DFT results

Compound; Space group; Case; Method; Remark; Electron affinity [eV]
magnesium orthovanadate; R-3m; (0001) surface plane, 13.7 Å thick; r²SCAN; -; 5.7
Cd3SSe2; Cc; (010) surface, 6.4 Å film; r²SCAN; -; 4.0
MgSc2SnO6; P-3m1; (10-10) surface, 11.6 Å film; r²SCAN; -; 3.6
LaAgF4; P4/mmm; (101) surface, 9.9 Å film; HISS; -; 2.4
ZnIn2GeN4; I-42m; (100) surface, 9.5 Å film; HISS; -; 6.0
ThNAt; P4/nmm; nanosheet, 3 ML; r2SCAN+rVV10; -; 2.9
blossite (copper divanadate); -; (010) surface plane, 10.2 Å thick; HSE06; not the ground state; 5.2
ScLuS2Br2; -; neutral antisite lutetium on the scandium sublattice in a sheet, 36-atom simulation cell; BEEF-vdW; doubtful; 4.6
PtNa2S2; Immm; (010) surface plane, 13.2 Å thick; mTASK; -; 3.5
AuCaSb; P63mc; (10-10) surface plane, 4.0 Å thick; SG4; -; 3.3
YF3; P-3c1; (0001) surface, 10.4 Å film; r²SCAN; -; 1.1
In2CdGeAs4; I-42m; (100) surface plane, 9.0 Å thick; GGA-PBEsol; -; 4.5
PbCa4Te5; I4/mmm; (100) surface plane, 9.0 Å thick; LDA; -; 3.6
radium oxide; Fm-3m; (110) surface plane, 4.0 Å thick; SCAN+rVV10; -; 1.1
ZrHf2S4Te2; C2/m; nanosheet, thickness 1 layer; r2SCAN+SOC; -; 4.9
HgRbBr3; C2/m; (001) surface plane, 10.2 Å thick; GGA-PBEsol; -; 3.9
Th2S2SeH2; -; arsenic substituting for selenium in a sheet, 1 of 4 replaced; HSE12; -; 6.8
LiAlTe2; I-42d; (110) surface, 11.2 Å film; LAK; -; 3.3
potassium tetrachloridoferrate(III); P21/c; (001) surface plane, 14.6 Å thick; LDA; -; 6.1
bismuth selenide bromide; -; neutral bismuth vacancy in a sheet, 36-atom simulation cell; GGA-PBEsol; doubtful; 6.3
CsBr2; I4/mmm; (110) surface plane, 13.8 Å thick; sX-LDA; -; 3.5
SrBaTe2; P4/mmm; (110) surface plane, 6.8 Å thick; MS0; -; 2.1
Hf2S3Se; Pm; nanosheet, 4 ML; rVV10; -; 5.3
AgIBr2; C2/m; (100) surface plane, 7.4 Å thick; rMGGAC; -; 4.7